Simulation summary

We ran LAK + Landauer transport on B at the Σ9 (221)[1-10] symmetric tilt boundary in face-centred cubic Ir (interstitially segregated, 1.13 solute atoms per square nanometre) (remark: the same calculation in r2SCAN missed its lab check on pure metals' clean boundaries; may not be converged) and found that its added area-specific resistance vs. the undoped boundary is 0.020 fΩ m², its resistance-area product is 0.694 fΩ m², its average reflection probability R is 57.2 % and its Landauer conductance per unit area is 0.8241 ×10¹⁵ S/m².
When a free-standing (001) film of 6 cation layers cut from polar orthorhombic (Pca21) HfO2 (polar axis c, with 2 NH3 taken up on each face per 26 Å² cell, faces named by its polarization as cut) is calculated with PBEsol on r2SCAN+rVV10 geometries (remark: not checked against measurements), the parent-crystal ΔE vs. bulk monoclinic (P21/c) is 60.0 meV per cation.
We ran ωB97M-V//PBE0-D3(BJ) on the gas-phase reaction RhCp(CO)2 + H2 → RhH(CO)2 + CpH (remark: not checked against measurements) and found that its ΔH<sub>rxn</sub> at 298 K is 169.9 kJ mol⁻¹, its Gibbs free energy change of the reaction at 298 K and 1 bar is 150 kJ mol⁻¹, its Gibbs free energy change of the reaction at 500 K and 1 bar is 136 kJ mol⁻¹ and its Gibbs free energy change of the reaction at 700 K and 1 bar is 123 kJ mol⁻¹.
We ran RPBE ΔSCF on r2SCAN+rVV10 geometries on a surface Ru atom (bonded to 9 Ru, and to F of the adsorbate; level with the adsorbate-free surface's top heavy atom; one of 7 alike) beside the adsorbed product of the step WF6 → WF5* + F* on clean Ru(0001) surface (coverage 0.99 × 10¹⁴ cm⁻²) (remark: its lab check passed, but had no case like this; the product may have lower forms) and found that its Ru 3d5/2 BE (vs. E<sub>F</sub>, one-point calibration to experiment) is 279.76 eV and its Ru 3d5/2 binding energy shift relative to the substrate peak is -0.23 eV.
We ran PBEsol ΔSCF on r2SCAN+rVV10 geometries on a Cl atom (bonded to Ge of the surface; one of 2 alike) of reacted Cl2 (split into 2 × Cl (on Ge)) on bare Ge(100) p(2×2) surface with tilted dimers (coverage 0.78 × 10¹⁴ cm⁻²) (remark: other products may be lower) and found that its BE(Cl 2p3/2) relative to E<sub>vac</sub> of the surface prior to adsorption (single-line experimental calibration) is 203.07 eV.
We ran HISS + transition-state theory with a kT/h prefactor on a three-Ga-backed N dangling-bond trap near Si₃N₄ on polar-face GaN (1.0 Å into the GaN from interface 2, the N face, (000-1), of GaN against Si3N4, total charge 0, reaction: among the atoms of N• + H2, a step that breaks N-Si and forms N-H and Si-N) (remark: one path at one site in one model; a more direct path may be much lower; the dangling bond's spin starts on another atom; not checked against measurements) and found that its order of magnitude, log10(k/s⁻¹), of the forward rate with zero-point vibrational energy correction at 125 °C is -0.7 and its order of magnitude, log10(k/s⁻¹), of the forward rate with zero-point vibrational energy correction at 400 °C is 5.1.
We ran HSE06 on Co<sub>In</sub> in monoclinic indium aluminum nitride InAl<sub>7</sub>N<sub>8</sub> (space group Cm, monoclinic) (alloy with ordered site occupancies) (remark: this method missed its lab check on levels) and found that its emission linewidth at 300 K for electron capture by the 0 charge state is 0.58 eV.
When AlEt3 adsorbed on α-cristobalite SiO2(101) with 2.4 OSiMe3 and 2.4 OH per nm² (associative (non-dissociative) adsorption at 0.61 nm⁻²) is calculated with RPBE-D3//r2SCAN+rVV10 (remark: not checked against measurements; distant slab atoms move, so it may depend on the cell's size; one of several forms of this termination; counts from the monomer, though the vapour can be largely dimers), the E<sub>ads</sub> (negative for stable adsorption) is -0.72 eV.
We ran PBEsol (partly with r2SCAN force constants) + T-matrix and Boltzmann transport on Hf<sub>Si</sub> in zinc-blende GeSi (ordered model, charge q = 0) (remark: the same calculation in r2SCAN missed its lab check; rough, as it's largely extrapolated to long waves; from a small supercell, whose images affect the defect strongly; the real, disordered material conducts heat much less well) and found that its phonon heat conductivity for 1 × 10²¹ defects per cubic centimeter at 300 K is 9.31 W/m-K.
When bismuth replacing rhodium at the intrinsic stacking fault on the (111) plane in cubic elemental rhodium (space group Fm-3m, cubic) is calculated with r2SCAN, the Bader charge on Bi at the site closest to the fault plane is 0.68 e, the d<sub>NN</sub>(Bi), site closest to fault plane is 2.753 Å, the Bader charge on Bi in the bulk-like region far from the fault is 0.68 e, the d<sub>NN</sub>(Bi) far from the fault is 2.749 Å and the relaxation volume far from the fault is 8.9 Å³.
When gaseous Mg(NH2) (name: amidomagnesium) is calculated with r2SCAN-D4//ωB97X-D3(BJ) (remark: not checked against measurements), the IE_v is 7.23 eV, the adiabatic ionization energy is 7.18 eV, the vertical electron affinity is 0.85 eV, the adiabatic electron affinity is 0.91 eV and the vertical electron detachment energy of the anion is 0.93 eV.
When F/AlN(10-10) with 19.4 F atoms nm⁻² adsorbed on the originally clean surface (surface area of 0.93 nm² per cell) is calculated with r2SCAN+rVV10 (remark: a rebuilt layer, which a real surface needn't reach), the mean q<sub>Bader</sub>(Al) before modification, lifted surface Al bonded to 4 added F atoms is 2.43 e and the Bader charge after modification (mean), lifted surface Al bonded to 4 added F is 2.61 e.
We ran rev-vdW-DF2 on a single Cu-for-Mo substitution 1.5 Å under the terminating Si plane of Mo<sub>3</sub>Si(110) (copper relaxes away from the ideal site) and found that its height of Cu relative to the top atomic plane of the clean surface is -0.18 Å, its off-center displacement of Cu is 1.35 Å, its nearest-neighbor Cu–Si distance is 2.29 Å, its nearest-neighbor Cu–Mo distance is 2.66 Å, its partial charge on Cu from Bader analysis is -0.28 e and its largest atomic displacement in the host lattice is 0.14 Å.
We ran ωB97M(2) with measured sublimation enthalpies and rev-vdW-DF2's formation energy of the solid on the reaction ScCp3(g) + 3 AlH3(N(CH3)3)(g) → Al3Sc(s) + 3 CpH(g) + 3 N(CH3)3(g) + 3 H2(g) (remark: the same calculation in ωB97M-V missed its lab check) and found that its reaction enthalpy at 298 K is 2.14 eV.
When the aqueous conversion of [Zr(H3SiO4)(OH)3(H2O)2] (distorted octahedral, singlet, ligand bound by 1 O, protonated at O ×3) to [Zr(H3SiO4)(OH)3(H2O)] (trigonal bipyramidal, singlet, ligand bound by 1 O, protonated at O ×3) (balanced by liquid water; ligand, in any protonation state: silicate) is calculated with PBE0-D3(BJ)/SMD//B3LYP-D4 with no outer waters (remark: not checked against measurements), the change in standard Gibbs free energy at 25 °C is 5.1 kJ mol⁻¹.
We ran DD-r2SCAN on the C<sub>i</sub>-O<sub>i</sub> complex in elemental silicon (energetically preferred configuration in each charge state) and found that its donor level (+/0) above E<sub>v</sub> is 0.35 eV, its pressure coefficient of the (+1/0) charge transition level with respect to the valence band edge is -8 meV/GPa and its d(E<sub>C</sub> − E<sub>T</sub>)/dp, +1/0 level is -9 meV/GPa.
We ran HSE06//r2SCAN+rVV10 on an isolated C atom on a single MoS<sub>2</sub> layer (remark: the same calculation in r2SCAN+rVV10 missed its lab check on barriers; the adatom is metastable, as it's lower once it enters or rearranges the surface; it may sink or react before it hops; assumes that the spin changes freely along the path) and found that its lowest hopping diffusion barrier is 1.227 eV.
When ScPdSi (space group Pnma) (r2SCAN structure, axes b < a < c) is calculated with r2SCAN, the ballistic conductance per unit area across the (001) plane is 0.280 ×10¹⁵ S/m², the ballistic conductance per unit area across the (100) plane is 0.306 ×10¹⁵ S/m², the ballistic conductance per unit area across the (010) plane is 0.613 ×10¹⁵ S/m², the ballistic conductance per unit area across the (110) plane is 0.537 ×10¹⁵ S/m², the ballistic conductance per unit area across the (101) plane is 0.313 ×10¹⁵ S/m² and the ballistic conductance per unit area across the (011) plane is 0.556 ×10¹⁵ S/m².
We ran CCSD(T)//ωB97X-D3(BJ) on the gas-phase DI process e⁻ + SiF<sub>2</sub>(NCO) → 2e⁻ + SiF<sub>2</sub>⁺ + NCO (remark: not checked against measurements) and found that its 0 K thermochemical threshold energy is 13.73 eV.
We ran ωB97X-D3(BJ) on an intermediate of the gas-phase reaction Ru(C2H5)Cp(CO)2 + cyclo[CH2SiH2CH2SiH2] → Ru(CH2SiH2CH2SiH2CH2CH3)Cp(CO)2 (singlet, whose only reacting bonds are the old Ru-C and the new Ru-C; second reactant: a molecular model of a carbosilane ring of two Si; surface modeled: a low-k organosilicate) and found that its ruthenium–carbon distance for the bond that the reaction cleaves is 2.13 Å, its bond order (Mayer) of the Ru–C bond broken on going from reactants to products is 0.71, its silicon–carbon distance for the bond that the reaction cleaves is 3.23 Å, its bond order (Mayer) of the Si–C bond broken on going from reactants to products is 0.00, its d(Ru–C) for the bond formed by the reaction is 2.16 Å and its Mayer bond index of the Ru-C bond that the reaction creates is 0.87.
When perovskite-structured BaZrO<sub>3</sub> ((001)-oriented film under -3% biaxial strain, space group I4/mcm) is calculated with r2SCAN+rVV10 (remark: not checked against measurements), the mean bond distance around Ba is 2.869 Å, the min. Ba bond length is 2.755 Å, the ECoN(Ba) is 10.7, the largest Ba displacement magnitude u<sub>max</sub> from ideal positions is 0.00 Å, the mean bond distance around Zr is 2.080 Å and the min. Zr bond length is 2.056 Å.
We ran HSE06 on Se<sub>O</sub> in monoclinic indium gallium zinc oxide (space group P2/m, monoclinic) (with an ordered cation distribution, O site with local environment 1 Ga + 3 In, mean neighbour distance 2.15 Å, net spin moment 1 μB when the charge is +1 and 0 μB when it is 0, in a metastable geometry when it is +1) (remark: one charge is never the lowest (negative U)) and found that its donor level (+/0) above E<sub>v</sub> is 0.82 eV and its donor level (+/0) below E<sub>c</sub> is 2.20 eV.
We ran r2SCAN on S substituting for Mo at the (103)[010] symmetric tilt grain boundary in C11b MoSi2 (substituting on the most compressed Mo site, one solute atom per 0.99 nm²) (remark: not checked against measurements) and found that its segregation energy relative to a substitutional site in bulk MoSi<sub>2</sub> (negative = favorable segregation) is -0.74 eV.
We ran one-shot HSE06 on r2SCAN+rVV10 orbitals and geometries on the 8-cation-layer α-Al<sub>2</sub>O<sub>3</sub>(01-12) slab (corundum, R-3c) in vacuum (indexed with a = 4.8 Å, b = 4.8 Å, c = 13.0 Å, coverage of 1 NH<sub>3</sub> per 24 Å² on each surface) (remark: not checked against measurements; sensitive to the arrangement of H; the k-mesh can miss a band edge) and found that its E<sub>ea</sub> relative to the bulk conduction-band edge (mean of both sides) is -2.58 eV.